Computed values

orthorhombic LiInTaP₃ in Ama2 by GGA-PBE (remark: doubtful: it includes the strain energy of another functional's geometry) => formation energy per atom -0.18 eV per atom
trigonal In₃PAs₂ in P3m1 by GGA-PBE => V/N 28.6 Å3/atom